Computed values

Task: estimate the SG4 result for Sb on the Si site in Ag2AuSe4Si (I-42m, No. 121) (1/4 substitution) (remark: doubtful: it includes the strain energy of another functional's geometry).
Answer: energy of substitution 0.99 eV

Task: estimate the PBEsol result for Ca on the Ba site (site 1 of 2) in Ba3O9Ru2Sc (P-3m1, No. 164) (1/6 substitution).
Answer: energy of substitution 0.61 eV

Q: What does HSE06 give for Bi substituting for Ge (5-fold site) in La3Pd4Ge4 (C2/m) (1 in 12)?
A: The energy of substitution is 0.46 eV.

Task: estimate the OFR2 result for Pb on the Bi site in BiSe4Te (P-1, No. 2) (1/6 substitution) (remark: doubtful: it includes the strain energy of another functional's geometry).
Answer: energy of substitution 0.15 eV

Task: estimate the r²SCAN+SOC result for W substituting for Mo in TaNbMoCr (F-43m) (1 in 8) (remark: doubtful: it includes the strain energy of another functional's geometry).
Answer: energy of substitution 0.26 eV

Task: estimate the HSE06 result for Ni substituting for Cu in Ti2CoCu (Fm-3m) (1 in 8).
Answer: energy of substitution -0.60 eV

Q: What does BEEF-vdW give for F on the O site (4-fold site) in Cu3FeO6 (Cmmm, No. 65) (1/18 substitution) (remark: not the ground state; doubtful: it includes the strain energy of another functional's geometry)?
A: The energy of substitution is -1.60 eV.

Q: What does HSE06 give for Ge substituting for In in LiCuIn2Se4 (I-42m) (1 in 8) (remark: doubtful: it includes the strain energy of another functional's geometry)?
A: The energy of substitution is 1.85 eV.